DFT results

## AgAsSe3 in Pca21, orthorhombic
r2SCAN+rVV10 results
E_f: -0.1 eV/atom

## Na3Os5Pb2 in P4/nmm, tetragonal
r2SCAN meta-GGA results
E_f: 0.1 eV/atom

## Ni2MoSe5 in P2/c, monoclinic
r2SCAN+rVV10 results
E_f: -0.5 eV/atom

## PbBi2MgO8 in P-421m, tetragonal
r2SCAN meta-GGA results
E_f: -1.3 eV/atom

## BNO4 in P21, monoclinic
r2SCAN+rVV10 results
E_f: -1.1 eV/atom

## BaLaMnF7 in P21/c, monoclinic
HSE06 hybrid DFT results
E_f: -3.8 eV/atom

## LaMnHfO5 in C2
r2SCAN+U results
E_f: -3.2 eV/atom

## Cr2Ga3Si in Cmcm, orthorhombic
r2SCAN meta-GGA results
E_f: -0.1 eV/atom